Formula  Space group  Method  Result
lead actinium bromide PbAc2Br2  R-3m  HSE06  computed minimum vertical gap between the valence and conduction bands 0.92 eV; computed band gap with SOC 0.35 eV; computed direct band gap with SOC 0.78 eV
C12H11NO2S  P-1  r2SCAN+rVV10  ΔE_hull 324 meV/atom; atomization energy per atom 4.91 eV atom⁻¹; theoretical density 1.39 g/cm3